r²SCAN+rVV10 gives the reaction aniline → NHPh* + H* (by N-H scission) on bare WC(0001), ending in W (lateral cell area: 0.88 nm²) a N-H distance at the transition state (a bond that the reaction breaks) of 1.42 Å, a lower bound on the transition state's imaginary frequency of 1421 cm-1 and a zero-point correction to the transition-state energy (relative to the separated reactants) of -0.27 eV.
harmonic transition-state theory on r²SCAN+rVV10//rev-vdW-DF2 gives the reaction Me-amd* + O* → CH3NC(CH3)NCH2* + OH* on Rh(111) (Me-amd: N,N'-dimethylacetamidinate) (remark: the same calculation in rev-vdW-DF2 missed its lab check on barriers; the slab's lower magnetic state isn't used) a log10 of the forward rate constant in s⁻¹ (200 °C, per site at unit coverages) of 1.6, a log10 of the forward rate constant in s⁻¹ (300 °C, per site at unit coverages) of 3.5, a log10 of the forward rate constant in s⁻¹ (400 °C, per site at unit coverages) of 4.9 and a log10 of the backward rate constant in s⁻¹ (300 °C, per site at unit coverages) of 1.6.